Calculated properties

| Compound | Symmetry | System | Theory | Remark | Effective mass of electrons [m_0] |
|---|---|---|---|---|---|
| Ba2GeTe3 | P-3m1 | - | LDA | - | 0.21 |
| orthorhombic Al1 B3 N3 P1 | Imm2 | under 3 GPa | rev-vdW-DF2 | - | 0.56 |
| In2B3N5 | Fmm2 | at 0.5 GPa | vdW-DF-cx | - | 0.47 |
| tetragonal Hf1 O8 Si1 Zr2 | P-4m2 | lattice parameters set to HfZr2TiO8 values | GGA-PBEsol | - | 0.36 |
| monoclinic Ge1 N8 Si4 Sn1 | Pm | - | GGA-PBE | - | 0.42 |
| triclinic Ge1 O8 Si2 Sn1 | P-1 | - | r²SCAN | - | 0.34 |
| TiSiC2 | R3m | -0.8% uniaxial strain along [0001] | GGA-PBEsol | doubtful | 0.76 |
| AlGa5P6 | Cm | - | GGA-PBE | doubtful | 0.35 |
| Pb8S2Se3Te3 | Pmm2 | - | r2SCAN+rVV10 | doubtful | 0.72 |
| monoclinic Hf1 Se4 Ti1 | Pc | - | GGA-PBEsol | doubtful: the gap is so narrow that the bands may be inverted | 0.66 |
| monoclinic Bi1 S3 Sb1 | C2 | (100)-plane biaxial strain: +2.4% | r²SCAN | - | 0.49 |
| InGaAlP3 | Imm2 | +3% biaxial strain in the (001) plane | GGA-PBEsol | - | 0.16 |
| rhombohedral Hf1 Pt1 Se6 Zr1 | R3 | - | mBJ | - | 0.79 |
| CdHgI4 | P-4m2 | - | r2SCAN+rVV10 | - | 0.25 |
| orthorhombic O2 Pb1 Sn1 | Cmc2_1 | (001)-plane biaxial strain: +3% | vdW-DF-C09 | - | 0.23 |
| S1 Se1 Zr1 | - | 2D slab, in-plane strain: +3%, biaxial | optB88-vdW | - | 0.55 |